Computed values

PET-OMat-S (machine-learned potential) gives ordered Mg$_{0.2}$Cd$_{0.8}$S$_{0.4}$Se$_{0.6}$ [Imm2] (-1.5% biaxial strain in the (001) plane) a strain energy E$_{s}$ of 1.835 meV/atom and a mean biaxial stress (tension positive) of -0.712 GPa. r²SCAN+rVV10 gives WOCl$_{4}$ [I4] (-0.5% biaxial strain in the (001) plane) a strain energy E$_{s}$ of 0.101 meV/atom and a mean biaxial stress (tension positive) of -0.144 GPa. DFT (r2SCAN) predicts that MoScN$_{3}$ [Ama2] (+4.5% biaxial strain in the (100) plane, other dimensions held) has a strain energy E$_{s}$ of 39.79 meV/atom and a mean biaxial stress (tension positive) of 9.259 GPa. PET-OMat-S (machine-learned potential) predicts that TaCu2In [Fm-3m] (+3% biaxial strain in the (110) plane) has a strain energy E$_{s}$ of 16.57 meV/atom and a mean biaxial stress (tension positive) of 5.319 GPa. DFT (r2SCAN) predicts that SnPb$_{4}$STe$_{4}$ [R$\bar{3}$m] (+2% biaxial strain in the (10-10) plane) has a strain energy E$_{s}$ of 5.838 meV/atom and a mean biaxial stress (tension positive) of 1.411 GPa. r²SCAN+rVV10 predicts that In$_{2}$ScYN$_{4}$ [C2/m] (+1.2% biaxial strain in the (001) plane) has a strain energy E$_{s}$ of 3.620 meV/atom and a mean biaxial stress (tension positive) of 3.710 GPa. rev-vdW-DF2 gives r-BN (+1.5% biaxial strain in the (0001) plane, other dimensions held) a strain energy E$_{s}$ of 12.86 meV/atom and a mean biaxial stress (tension positive) of 15.09 GPa. DFT (PBEsol) gives CdNaPO$_{4}$ [I$\bar{4}$] (-1.5% biaxial strain in the (100) plane) a strain energy E$_{s}$ of 1.533 meV/atom and a mean biaxial stress (tension positive) of -1.069 GPa. PET-OMAD-S (machine-learned potential) gives InLuY$_{2}$Mg$_{2}$ [P$\bar{3}$m1] (+1.5% biaxial strain in the (0001) plane, other dimensions held) a strain energy E$_{s}$ of 4.552 meV/atom and a mean biaxial stress (tension positive) of 1.852 GPa. DFT-LDA predicts that Ga$_{2}$InP$_{3}$ [P3m1] (-0.8% biaxial strain in the (0001) plane) has a strain energy E$_{s}$ of 1.557 meV/atom and a mean biaxial stress (tension positive) of -1.449 GPa. DFT (r2SCAN) predicts that Rb2HOBr [P21/m] (-1% uniaxial strain along [001]) has a strain energy E$_{s}$ of 0.187 meV/atom and a uniaxial stress (tension positive) of -0.226 GPa. DFT (r2SCAN) predicts that In$_{2}$LiSbTe$_{2}$ [I$\bar{4}$m2] (+1.5% biaxial strain in the (110) plane) has a strain energy E$_{s}$ of 1.788 meV/atom and a mean biaxial stress (tension positive) of 0.551 GPa. MS1 gives thortveitite (Sc$_{2}$Si$_{2}$O$_{7}$) [C2/m] (+2.4% biaxial strain in the (001) plane, other dimensions held) a strain energy E$_{s}$ of 14.13 meV/atom and a mean biaxial stress (tension positive) of 8.328 GPa. PET-OMat-S (machine-learned potential) predicts that AgLi$_{2}$AsS$_{4}$ [I$\bar{4}$2m] (+4.5% biaxial strain in the (100) plane, other dimensions held) has a strain energy E$_{s}$ of 18.57 meV/atom and a mean biaxial stress (tension positive) of 2.820 GPa. r²SCAN+D3(BJ) predicts that SiC [Cmmm] (-0.8% biaxial strain in the (001) plane) has a strain energy E$_{s}$ of 1.738 meV/atom and a mean biaxial stress (tension positive) of -2.421 GPa. MACE-MPA-0 (machine-learned potential) predicts that Sc3GeSe2 [Immm] (-1.5% uniaxial strain along [100]) has a strain energy E$_{s}$ of 1.485 meV/atom and a uniaxial stress (tension positive) of -1.545 GPa. optB88-vdW gives AlN (+2.25% shear strain between [0001] and [11-20]) a strain energy E$_{s}$ of 1.947 meV/atom and a stress in shear of 2.636 GPa. PET-MAD-S 1.6 (machine-learned potential) predicts that zinc-blende ZnS [F$\bar{4}$3m] (+1% uniaxial strain along [001]) has a strain energy E$_{s}$ of 0.409 meV/atom and a uniaxial stress (tension positive) of 0.634 GPa. DFT (r2SCAN) predicts that TlKRb$_{2}$I$_{4}$ [P2/m] (-2.4% uniaxial strain along [100]) has a strain energy E$_{s}$ of 0.872 meV/atom and a uniaxial stress (tension positive) of -0.238 GPa. hybrid DFT (HSE06) predicts that Si4GeSn3 [R3m] (+2% biaxial strain in the (0001) plane, other dimensions held) (remark: doubtful) has a strain energy E$_{s}$ of 8.979 meV/atom. DFT (r2SCAN) gives chalcopyrite CuBSe$_{2}$ [I$\bar{4}$2d] (-4.5% biaxial strain in the (100) plane) a strain energy E$_{s}$ of 34.49 meV/atom and a mean biaxial stress (tension positive) of -7.506 GPa. DFT (r2SCAN) gives FrK4Br5 [Immm] (+2.4% uniaxial strain along [010]) a strain energy E$_{s}$ of 2.059 meV/atom and a uniaxial stress (tension positive) of 0.656 GPa. DFT (PBEsol) gives inverse perovskite SnCa$_{3}$O (+1.5% biaxial strain in the (110) plane) a strain energy E$_{s}$ of 3.845 meV/atom and a mean biaxial stress (tension positive) of 2.005 GPa. MACE-MPA-0 (machine-learned potential) predicts that PbBaBO$_{3}$Br [P3] (-1.2% biaxial strain in the (0001) plane) has a strain energy E$_{s}$ of 1.768 meV/atom and a mean biaxial stress (tension positive) of -0.958 GPa. SevenNet-0+D3(BJ) (machine-learned potential) gives ordered GaSe$_{0.75}$S$_{0.25}$ [P6$_{3}$mc] (+2.4% biaxial strain in the (0001) plane) a strain energy E$_{s}$ of 7.964 meV/atom and a mean biaxial stress (tension positive) of 2.160 GPa. mBEEF gives Sr2RuH6 [Fm-3m] (+1% biaxial strain in the (001) plane) a strain energy E$_{s}$ of 0.753 meV/atom and a mean biaxial stress (tension positive) of 1.169 GPa. PET-OMat-S (machine-learned potential) gives Ti2Ge5C7 [R3m] (+2.4% biaxial strain in the (0001) plane) a strain energy E$_{s}$ of 16.11 meV/atom and a mean biaxial stress (tension positive) of 8.059 GPa. DFT (r2SCAN) gives GaBr$_{2}$I [P6$_{3}$/mmc] (-0.5% biaxial strain in the (11-20) plane) a strain energy E$_{s}$ of 0.085 meV/atom and a mean biaxial stress (tension positive) of -0.065 GPa. DFT (PBEsol) gives Sr$_{4}$GeTeI$_{2}$ [P2/m] (+1.5% uniaxial strain along [100]) a strain energy E$_{s}$ of 0.976 meV/atom and a uniaxial stress (tension positive) of 0.562 GPa. DFT (r2SCAN) gives ordered AlP$_{0.6}$As$_{0.4}$ [R3m] (+1.2% biaxial strain in the (0001) plane) a strain energy E$_{s}$ of 3.597 meV/atom and a mean biaxial stress (tension positive) of 2.213 GPa. BLYP gives LN-type SnZnO$_{3}$ (+1% biaxial strain in the (11-20) plane) a strain energy E$_{s}$ of 1.721 meV/atom and a mean biaxial stress (tension positive) of 2.473 GPa. DFT (r2SCAN) gives RbPbTlBr6 [P312] (+1.5% biaxial strain in the (11-20) plane, other dimensions held) a strain energy E$_{s}$ of 1.300 meV/atom and a mean biaxial stress (tension positive) of 0.331 GPa.